DFT results

- Ti2VO4 (Fdd2), temperature: 900, grain: 50: r2SCAN+U (remark: without scattering by spins) lattice thermal conductivity along the most conductive direction at 900 K (BTE, r2SCAN+U) 4.34 W m⁻¹ K⁻¹, orientation-averaged κ_ph at 900 K with all elements monoisotopic (Boltzmann transport, r2SCAN with a Hubbard U correction) 3.53 W m⁻¹ K⁻¹, lattice thermal conductivity along the a axis at 900 K from the Boltzmann transport equation with r2SCAN+U 3.37 W m⁻¹ K⁻¹, b-axis κ_L at 900 K from the phonon BTE with r2SCAN+U 2.87 W m⁻¹ K⁻¹, c-axis lattice thermal conductivity at 900 K from the Boltzmann transport equation with r2SCAN+U 4.34 W m⁻¹ K⁻¹